{"compound": "Mo3Se2S2Te2", "space_group": "Cm, monoclinic", "system": "external pressure of 1.5 GPa", "method": "r2SCAN+rVV10", "harmonic average of the effective mass of holes over crystal directions [m₀]": 0.912}